DFT results

HSEsol predicts that Sc₅Sb₄Se in I4/m, No. 87 has a calculated band gap of 0.00 eV.
PBEsol+SOC predicts that MnNi₃Lu₂Ge₄ in P4̄m2, No. 115 has a calculated band gap of 0.00 eV.
r²SCAN predicts that Rh₃YSi₂ in P6/mmm, No. 191 has a calculated band gap of 0.00 eV.
HSE gives Sr3MoO6 in P21/c (at 8 GPa) a calculated band gap of 3.77 eV.
HSE gives In₄Y₂O₉ in Cm, No. 8 a calculated band gap of 3.05 eV.
r²SCAN gives Na6Si2O7 in P2/c a calculated band gap of 3.98 eV.
SCAN predicts that MoWP₂Sb₂ in Cm, No. 8 (under biaxial strain of +2.4% in the (001) plane, other dimensions fixed) has a calculated band gap of 0.00 eV.
r²SCAN predicts that ScCuBe₂Te₄ in Fmm2, No. 42 has a calculated band gap of 1.32 eV.